Q: What does HSE06 give for orthorhombic Cu2 Ho2 O5 (Pna2₁, #33) (remark: 4f levels left out)?
A: The calculated Eg is 3.62 eV.

Q: What does r2SCAN give for the 99Ru Mössbauer spectrum of orthorhombic Mg4 P2 Ru5 (Pbam, #55)?
A: The average isomer shift relative to Ru metal is -0.50 mm/s.

Q: What does r2SCAN+rVV10 give for triclinic C₅H₁₆Cl₂O₉P₂Zn (P-1, #2)?
A: The elastic modulus c44 is 6.3 GPa, the elastic modulus c55 is 7.8 GPa, the elastic modulus c66 is 12.5 GPa, the elastic modulus c14 is -2.2 GPa, the elastic modulus c15 is -1.3 GPa and the elastic modulus c16 is 2.4 GPa.

Q: What does r2SCAN+rVV10 give for monoclinic C₁₄H₁₆O₈S (P2₁, #4)?
A: The mean atoms-in-molecules (AIM) basin volume for C is 8.8 Å^3, the mean atoms-in-molecules (AIM) basin volume for H is 6.0 Å^3, the mean atoms-in-molecules (AIM) basin volume for O is 15.8 Å^3 and the mean atoms-in-molecules (AIM) basin volume for S is 5.5 Å^3.

Q: What does HSE06 give for monoclinic Ca2 Hf1 N4 Pu1 (P2/m, #10)?
A: The calculated direct gap Eg^dir is 1.10 eV.

Task: estimate the r2SCAN+U shifted to the HSE06 gap result for rhombohedral Ca1 O12 P3 Ta1 Ti1 (R3c, #161).
Answer: long-wavelength refractive index 1.73, electronic part of the relative permittivity (εel) 3.00, RI at 589 nm 1.87, Δn (long-wavelength limit) 0.075, Δn(589 nm) 0.130 and direct absorption onset at α = 1 μm⁻¹ 2.06 eV

Task: estimate the r2SCAN result for tetragonal Mg3 Sc1 Zn4 (I4/mmm, #139).
Answer: ρλ figure of merit along the worst transport axis 12.8 ×10⁻¹⁶ Ω m²

Q: What does r2SCAN give for Y2Cu (I4/mmm)?
A: The calculated Eg is 0.00 eV.